Computed values

HfMoTe$_{4}$, isolated sheet, +1.6% biaxial strain in its plane / PBE (remark: doubtful: the cells may differ in a second way, such as a distortion that only some of them made, so their differences needn't come from the stated change) / work function: 5.25 eV
Ta$_{3}$SeS$_{5}$, isolated sheet / PBEsol (remark: doubtful) / work function: 4.98 eV